Calculated properties

SnGe (space group Pmma), at 2 GPa / SOGGA / density of states within about 0.2 eV of the Fermi energy: 0.082 states/eV per atom
SnGeSeTe (space group P2₁/m) / optB86b-vdW / average volume per atom: 28 Å³ per atom
MgHgBeS3 (space group Imm2), -1.5% biaxial strain in the (001) plane / HSEsol+SOC / calculated smallest direct gap: 2.574 eV / strain energy per atom: 2.286 meV atom⁻¹ / mean in-plane stress σ_∥ (positive = tensile): -1.243 GPa
GaV₂ (space group I4/mmm), on the lattice of V2Al / HSE / density of states within about 0.2 eV of the Fermi energy: 0.454 states/eV per atom / average Fermi velocity: 4.964 10⁵ m/s